Computed values

Within PBEsol ΔSCF on r2SCAN+rVV10 geometries, a surface Si atom (bonded to Si and 2 Ge, and to P of the adsorbate; 0.7 Å below the adsorbate-free surface's top heavy atom) beside intact adsorbed PH3 on p(2×2) asymmetric-dimer phase of clean Si0.5Ge0.5(100) (coverage 0.82 × 10¹⁴ cm⁻²) (remark: its lab check passed, but had no case like this; one random arrangement of the alloy) is found to have a core-level Si 2p3/2 binding energy (from the vacuum level of the adsorbate-free surface, calibrated to one measured line) of 104.71 eV and a core-level Si 2p3/2 binding-energy shift (relative to the substrate's own line) of 0.42 eV.

A Pd-for-Al substitution (Pd_Al) in AlN (charge +2, spin 1/2, about Cs symmetry, nucleus: Al with 4 N at 1.86 to 1.95 Å, 3.21 Å from the atom with the most spin, mean of 2 alike) was studied in DD-PBE0 on HSE06 geometries, where its quadrupole coupling eQVzz/h of ²⁷Al equals 7.11 MHz and its net spin on the atom (in its Voronoi cell) equals 0.004 electrons.